Compound & Symmetry & System & Theory & Remark & Result \\
\hline
CoSi$_{2}$ & Fm$\bar{3}$m & cleavage fracture on a (111) plane decorated with C_Si substitutional defects, CaF2-type structure, C areal density 2.05 nm⁻² or 1 per 4 in-plane primitive cells, neutral supercell, cut between layers spaced 1.53 Å, Si outermost on both faces & r2SCAN & r2SCAN probably overstates the clean faces' magnetism & cleavage stress σ at an opening of 0.25 Å (unrelaxed) 27.8 GPa; cleavage stress σ at an opening of 0.45 Å (unrelaxed) 31.6 GPa; cleavage stress σ at an opening of 0.65 Å (unrelaxed) 28.4 GPa; cleavage stress σ at an opening of 0.9 Å (unrelaxed) 21.5 GPa; cleavage stress σ at an opening of 1.4 Å (unrelaxed) 9.47 GPa; cleavage stress σ at an opening of 2.2 Å (unrelaxed) 2.62 GPa \\
TaSi$_{2}$ & P6$_{2}$22 & brittle cleavage parallel to the (0001) crystallographic plane, C40 phase, cleavage at an interlayer spacing of 2.19 Å, mixed Ta/Si termination on both faces & r2SCAN & - & cleavage stress σ at an opening of 1.05 Å (unrelaxed) 29.8 GPa; cleavage stress σ at an opening of 1.4 Å (unrelaxed) 18.6 GPa; cleavage stress σ at an opening of 1.9 Å (unrelaxed) 7.31 GPa; cleavage stress σ at an opening of 2.6 Å (unrelaxed) 2.16 GPa; cleavage stress σ at an opening of 3.6 Å (unrelaxed) 0.56 GPa \\
Rh & Fm$\bar{3}$m & cleavage fracture on a (111) plane decorated with Ta_Rh substitutional defects, Ta areal density 4.0 nm⁻², i.e. 1 per 4 in-plane primitive cells, uncharged cell, interlayer spacing 2.19 Å at the cut & r2SCAN & r2SCAN probably overstates the clean faces' magnetism & cleavage stress σ at an opening of 0.25 Å (unrelaxed) 30.3 GPa; cleavage stress σ at an opening of 0.45 Å (unrelaxed) 36.1 GPa; cleavage stress σ at an opening of 0.49 Å (unrelaxed) 36.2 GPa; cleavage stress σ at an opening of 0.65 Å (unrelaxed) 34.6 GPa; cleavage stress σ at an opening of 0.9 Å (unrelaxed) 29.0 GPa; cleavage stress σ at an opening of 1.4 Å (unrelaxed) 16.7 GPa \\
Cu & Fm$\bar{3}$m & cleavage fracture on a (100) plane decorated with Ag_Cu substitutional defects, Ag areal density 3.92 nm⁻², i.e. 1 per 4 in-plane primitive cells, uncharged cell, interlayer spacing 1.79 Å at the cut & r2SCAN & - & cleavage stress σ at an opening of 0.25 Å (unrelaxed) 16.3 GPa; cleavage stress σ at an opening of 0.45 Å (unrelaxed) 20.8 GPa; cleavage stress σ at an opening of 0.56 Å (unrelaxed) 21.4 GPa; cleavage stress σ at an opening of 0.65 Å (unrelaxed) 21.0 GPa; cleavage stress σ at an opening of 0.9 Å (unrelaxed) 18.5 GPa; cleavage stress σ at an opening of 1.4 Å (unrelaxed) 11.6 GPa \\
VN & Fm$\bar{3}$m & brittle cleavage parallel to the (110) crystallographic plane, both surfaces V–N terminated, initial interplanar distance 1.45 Å at the cleavage plane & r2SCAN & in r2SCAN the structure is unstable, or nearly so, even before it's strained; r2SCAN probably overstates the clean faces' magnetism & cleavage stress σ at an opening of 1.05 Å (unrelaxed) 27.9 GPa; cleavage stress σ at an opening of 1.4 Å (unrelaxed) 18.1 GPa; cleavage stress σ at an opening of 1.9 Å (unrelaxed) 9.90 GPa; cleavage stress σ at an opening of 2.6 Å (unrelaxed) 4.50 GPa; cleavage stress σ at an opening of 3.6 Å (unrelaxed) 1.44 GPa \\
CuBe & Pm-3m & cleavage on the (111) plane, cut between atomic planes 0.77 Å apart, with Cu outermost on one side and Be on the other & r2SCAN & - & cleavage stress σ at an opening of 0.15 Å (unrelaxed) 15.5 GPa; cleavage stress σ at an opening of 0.3 Å (unrelaxed) 23.7 GPa; cleavage stress σ at an opening of 0.45 Å (unrelaxed) 27.6 GPa; cleavage stress σ at an opening of 0.6 Å (unrelaxed) 28.8 GPa; cleavage stress σ at an opening of 0.8 Å (unrelaxed) 28.1 GPa; cleavage stress σ at an opening of 1.05 Å (unrelaxed) 25.1 GPa \\